Computed values

| Compound | System | Functional | Remark | Lower limit of log10 of the uptake rate on W(110) over that on Al2O3 (350 °C) | Upper limit of log10 of the uptake rate on W(110) over that on Al2O3 (350 °C) |
|---|---|---|---|---|---|
| pair of bare W(110) and, as its reference, amorphous Al$_{2}$O$_{3}$ with 7.2 OH/nm² | initial uptake of tetrakis(dimethylamido)hafnium after the inhibitor acetic acid (100 Pa; a layer with a one-molecule gap in each cell wherever it stays), precursor pressure of 10 Pa | transition-state theory on r²SCAN+rVV10 (no better than guessing on published processes) | this method missed its lab check on sticking probabilities; first steps on ideal surfaces, not a film's selectivity; one patch of a glass that a learned potential made; the limits are for a further step that takes 1 s or no time; the slab has a lower form; this approach missed its lab check on selectivity; uptake on Al2O3 may be too low; uptake on W(110) is rough | -7.0 | -5.2 |